compound & case & functional & remark & XPS chemical shift ΔE$_b$ of the O 1s level relative to its mean in the defect-free film [eV] \\
\hline
reduced-density amorphous InGaZnO$_4$ (ρ = 4.75 g cm⁻³) & O atom (neighbours Zn at 1.94 Å (which has 4 O), In at 2.04 Å (5 O), In at 2.20 Å (3 O); 3.68 Å from the defect) at an O vacancy holding one H (charge -1; as H on metal; the missing O was bonded to 2 In and 1 Ga; nearest metals Ga at 1.7 Å, In at 1.9 Å, Ga at 3.3 Å, Zn at 3.6 Å and In at 3.7 Å) & r2SCAN ΔSCF & not checked against measurements; a learned potential made the glass; it may ionize in a larger cell; metals trap two of the electrons, and in HSE06 such forms are almost never as stable as charge +1; without the cell's charged background, about 0.2 eV higher per unit of positive charge & -1.35 \\